With r2SCAN meta-GGA, we obtain for Al2 As1 Ga2 Sb3 (space group P3m1) ((112̄0) biaxial strain, ε = -2%) an average volume per atom of 26.9 Å³ per atom.
Experimentally, HgTe (F-43m) has a band gap of 0.0 eV (300 K). With optB88-vdW, we obtain for cubic mercuric telluride (space group F4̄3m) a calculated band gap Eg of 0.00 eV.
Calculations on Si3C (space group R3m) (at 10 GPa) with GFN1-xTB (tight binding) yield a near-Fermi-level density of states (DOS, window half-width ≈ 0.2 eV) of 0.168 states/eV per atom and an average Fermi velocity of 4.156 10⁵ m/s.
Calculations on Ba4 Ga3 In3 Si2 (space group Imm2) with GGA-PBEsol yield a formation enthalpy of -0.43 eV per atom.
With TM, we obtain for LiZn2AlO4 (space group I-42m) (remark: doubtful: it includes the strain energy of another functional's geometry) a formation enthalpy of -2.09 eV per atom.
Calculations on Al1 As2 B3 P2 (space group P3m1) ((0001) biaxial strain, ε = -2%) with MN15-L yield a near-Fermi-level density of states (DOS, window half-width ≈ 0.2 eV) of 0.187 states/eV per atom.
With PBEsol on HSE06 bands + SOC, we obtain for Al1 B1 N2 (space group Pm) ((100) biaxial strain, ε = +1.5%) an electron mobility averaged over all directions at 300 K of 119.1 cm² V⁻¹ s⁻¹ and a mean μe in the strained plane at 300 K of 136.2 cm² V⁻¹ s⁻¹.
With r2SCAN meta-GGA, we obtain for Al1 Ga3 Y2 Zn4 (space group C222) a mean bond length at the Al site for 4-fold coordination of 2.545 Å.